First-principles data

| Compound | Space group | System | Method | Remark | Result |
|---|---|---|---|---|---|
| rhodium silicide | Pnma | Si lattice sites left vacant at random, 12.0 per 100 lattice sites, or 24% of the Si sites | r2SCAN on PBEsol geometries | the lattice partly rebuilt itself on relaxing; a cell changed shape, which a film might not allow; not fully relaxed | rough share of the projected density of states at the Fermi level (on Si) 8 %; rough share of the projected density of states at the Fermi level (on Rh) 92 % |
| 4H-silicon carbide | - | F-on-C substitution adjacent to a vanadium-on-Si substitution, 4H polytype, charge +1, spin 3/2, on the hexagonal site of C and the quasi-cubic site of Si, about C1 symmetry, nucleus: C with 3 Si at 1.85 to 1.86 Å and 1 V at 2.03 Å, 2.03 Å from the atom with the most spin | HSE06 | this charge is never the stable one; a state with opposed spins is lower; the ground state is unsure | isotropic ¹³C hyperfine coupling a -11.0 MHz; axial ¹³C hyperfine coupling b (A∥ = a + 2b) 0.25 MHz; net spin on the atom (in its Voronoi cell) -0.012 electrons; net s spin on the atom (in its PAW sphere) -0.005 electrons; net p spin on the atom (in its PAW sphere) -0.025 electrons |
| clean (100) surface of TiN | - | F atom (bonded to Ta, and to Ti of the surface; one of 4 alike) of intact adsorbed TaF5, coverage 0.86 per nm² | PBEsol ΔSCF on r2SCAN+rVV10 geometries | its lab check passed, but had no case like this | core-level F 1s binding energy (from the Fermi level, calibrated to one measured line) 685.80 eV |
| surface reaction Rh(acac)(CO)₂* → Rh(CH₃C(O)CHC(CH₂)O)(CO)₂* + H* on the Rh(211) surface carrying 4.5 preadsorbed Si per square nanometre | - | 1.78 nm² cell, acac: acetylacetonate | harmonic transition-state theory on optB88-vdW//rev-vdW-DF2 | the same calculation in rev-vdW-DF2 missed its lab check on clean surfaces' barriers; may be too fast, as any rise to the separated fragments isn't counted | log10 of the forward rate constant in s⁻¹ (200 °C) 6.4; log10 of the forward rate constant in s⁻¹ (300 °C) 7.5; log10 of the forward rate constant in s⁻¹ (400 °C) 8.3; log10 of the reaction probability per collision from the gas (300 °C) 0.0 |
| In₂O₃ in the amorphous state | - | In atom (bonded to 6 O at 2.14 to 2.19 Å), defect-free, quenched sample 7 | LAK on r2SCAN geometries | such values missed their lab check, which had only other elements; a learned potential made the glass | quadrupole coupling C_Q of ¹¹⁵In 85 MHz |
| gaseous B(vinyl)3 | - | name: trivinylborane | binary-encounter-Bethe (BEB) theory on G0W0 levels//ωB97X-D3(BJ) | not checked against measurements | electron energy at the peak of the ionization cross section 70 eV |
| Ta in place of one Si atom 0.5 Å below the Si/Ti-terminated C54-TiSi2(131) surface | - | axes a < b < c | rev-vdW-DF2 | - | height of Ta above the clean surface's top atoms -0.47 Å; displacement of Ta from the lattice site 0.31 Å; distance from Ta to the nearest Si 2.54 Å; distance from Ta to the nearest Ti 2.66 Å; Bader charge of Ta 0.43 e; largest displacement of a host atom 0.29 Å |
| bare (100) surface of MgO | - | ordered monolayer of the carboxylic acid C13H26O2 (R-COOH → RCOO* + H*, R = dodecyl, H* on a surface anion), 4.55 molecules per nm², 2 per cell | rev-vdW-DF2 | this kind of calculation missed its lab check; such changes were mostly too negative | change in work function on coating (the step in the vacuum level, with no band bending) 0.77 eV |
| OH⁻ attack on a SiF₃-NHCH₃ cluster representing SiCN with Si–N bond rupture in aqueous medium | - | 3 further explicit waters, etchant at 1 mol/L, associative path | LC-ωPBE-D3(BJ)/SMD//B3LYP-D4 | this method missed its lab check | Gibbs energy of the reactant complex relative to the separated reactants (25 °C) 41.1 kJ/mol; Gibbs energy of the first transition state relative to the separated reactants (Si-O forms, 25 °C) 45.7 kJ/mol; Gibbs energy of the first intermediate relative to the separated reactants (adduct, 25 °C) 16.0 kJ/mol; Gibbs energy of the second intermediate relative to the separated reactants (adduct, 25 °C) -63.1 kJ/mol; Gibbs energy of the third transition state relative to the separated reactants (3 H transfers, 25 °C) -28.8 kJ/mol; Gibbs energy of the third intermediate relative to the separated reactants (adduct, 25 °C) -73.5 kJ/mol |
| (101) surface of α-cristobalite SiO₂ bearing 2.4 trimethylsiloxy and 2.4 OH groups per nm² | - | etch step (*O)Si(CH3)3 + HF(g) + H2O(g) → *OH + H2O(g) + SiF(CH3)3(g) (HF breaking the last Si-O back bond, with H2O as the proton's relay), 1.63 nm² cell | r2SCAN+rVV10 | this method missed its lab check on barriers | activation barrier (from the adsorbed state) 1.66 eV; transition-state energy (relative to the separated reactants) 0.17 eV; reverse barrier (from the adsorbed products) 1.53 eV |
| the reaction Ir(CH2CHCH2)3* → Ir(CH2CHCH2)2(CH2CHCH)* + H* on Ir(111) precovered with 7.4 O per nm² | - | 1.61 nm² cell | RPBE//rev-vdW-DF2 | the barrier may be too low, as DFT didn't follow the whole path; the clean surface was searched harder than the layer; it binds differently on the clean surface | energy of the transition state less that on the clean surface, both relative to the gas 0.40 eV |
| reaction 2 NiCp2(g) + 3 Al(CH3)3(g) + 13/2 H2(g) → Ni2Al3(s) + 4 CpH(g) + 9 CH4(g) | - | - | rev-vdW-DF2 | this method missed its lab check, putting depositions too far uphill | electronic reaction energy -10.98 eV; reaction free energy with each gas at 1 bar (200 °C) -10.11 eV; reaction free energy with each gas at 1 bar (300 °C) -10.14 eV; reaction free energy with each gas at 1 bar (400 °C) -10.13 eV |
| SiO2 on the polar faces of 4H-SiC | - | C atom (bonded to 1 H at 1.10 Å and 3 Si at 1.86 to 1.87 Å; bonded to the added H; 1.0 Å into the 4H-SiC from the interface at the Si face (0001) of 4H-SiC) at a Si vacancy with added 2 H (charge 0; 3.0 Å into the 4H-SiC from the interface at the Si face (0001) of 4H-SiC) in a stack | r2SCAN ΔSCF on HSE06 geometries | atoms' shifts narrowly missed their lab check; one small model of the interface | core-level C 1s binding-energy shift (relative to the mean line inside the 4H-SiC without the defect) 0.37 eV |
| zircon (ZrSiO₄) | - | Ag interstitial defect | r2SCAN with HSE06 band edges | a lower state may be missing; the carriers may be the host's own; such peaks were too low in GaN | emission peak if radiative (electron capture at charge +2) 3.88 eV |
| amorphous indium zinc oxide with an atomic In:Zn ratio of 2:1 | - | O atom (bonded to 3 In and 1 Zn; 3.27 Å from the defect) at interstitial H (charge +1; as a hydroxyl; nearest metals In at 2.7 Å, In at 2.8 Å, Zn at 2.8 Å, In at 2.9 Å and In at 3.1 Å) | LAK on r2SCAN geometries | such values missed their lab check; a learned potential made the glass | quadrupole coupling C_Q of ¹⁷O -0.77 MHz |
| Ti(CH3)Cl3 adsorbed on Al-terminated Al3Ti(110) precovered with 17.1 H per nm² | - | 1.4 nm² cell | RPBE//rev-vdW-DF2 | the same calculation in rev-vdW-DF2 missed its lab check on clean surfaces; the search may have missed a lower arrangement of the layer | adsorption energy (negative if bound) -0.10 eV |
| Ta₂AlC | P6₃/mmc | one Cl atom captured by the Al monovacancy, Cl next to 3 Ta, including the vacancy's formation, Cl taken from HCl with release of H2, removed Al referred to the pure element | r2SCAN+rVV10 on rescaled r2SCAN geometries | not checked against measurements | solution energy (without zero-point energy) 3.50 eV; solution energy (with zero-point energy from r2SCAN) 3.51 eV |
| Ru2Al3 | I4/mmm | Zn on Ru's site, rich limits set by the pure elements or spontaneous vacancies, ignoring other compounds | RPBE on r2SCAN geometries | not checked against measurements | solution energy (Ru-rich, Zn from bulk Zn) 1.58 eV; solution energy (Al-rich, Zn from bulk Zn) -0.11 eV |
| zircon-type hafnium silicate | - | Co-on-Hf substitution, charge +1, spin 3, about C1 symmetry, nucleus: O with 1 Si at 1.64 Å, 1 Co at 1.93 Å and 1 Hf at 2.28 Å, 1.93 Å from the atom with the most spin | HSE06 | a lower, rearranged state exists; the ground state is unsure | net p spin on the atom (in its PAW sphere) 0.131 electrons |
| fluorinated α-Al2O3(0001), with 10.2 F per nm² | - | top Al atom (originally bonded to 3 F and 3 O) carrying 2 C2H5 (the surface has 2 F fewer), in a rebuilt form of the surface, 1.37 nm² cell | r2SCAN+rVV10 | a state may be metastable; the surface has many rebuilt forms, and lower ones may exist | outward displacement of the Al atom 0.81 Å |
| parallel MgCl₂-on-SnS₂ heterobilayer sliding from the AbC AbC to the AbC BcA configuration | - | sites lettered from the bottom, anions in capitals, strained to a common lattice | HSE06-D3(BJ) on r2SCAN+rVV10 geometries | not checked against measurements | change in the electrostatic potential step (vacuum above minus below) -15.8 mV; switchable 2D polarization (half the magnitude of the change in the vertical dipole per area) 0.070 pC/m |
| amorphous In-Ga-Zn oxide (In:Ga:Zn = 1:3:6) | - | O atom (bonded to 1 Ga and 3 Zn; 3.26 Å from the defect) at interstitial H (charge -1; as a hydroxyl; nearest metals Zn at 2.6 Å, Zn at 2.6 Å, Zn at 2.6 Å, Ga at 2.7 Å and Zn at 2.7 Å) | r²SCAN | such values missed their lab check; a learned potential made the glass; metals trap two of the electrons, and in HSE06 such forms are almost never as stable as charge +1; includes a lasting rearrangement of the glass | quadrupole coupling C_Q of ¹⁷O 1.18 MHz; field-gradient asymmetry η 0.75 |
| one Sn atom adsorbed on bare NiSi(010) (Pnma, b < a and b < c) | - | - | transition-state theory on rev-vdW-DF2 with r2SCAN+rVV10's prefactor | the same calculation in r2SCAN+rVV10 missed its lab check on barriers; probably depends on the cell's size; the thin slab distorts; the surface is metastable, as it has a lower form | rate per path of hopping in the second easiest direction (25 °C) 11 s⁻¹; rate per path of hopping in the second easiest direction (100 °C) 2100 s⁻¹; rate per path of hopping in the second easiest direction (250 °C) 830000 s⁻¹; rate per path of hopping in the second easiest direction (400 °C) 2.3e+07 s⁻¹ |
| gallium arsenide | - | Ga-on-As antisite defect adjacent to a N-on-As substitution, charge -1, Cs symmetry, local vibrational mode: the 3rd highest of 3 | PBEsol at r2SCAN's lattice | the cell may be too small | harmonic wavenumber (64-site cell, one k-point) 422 cm-1 |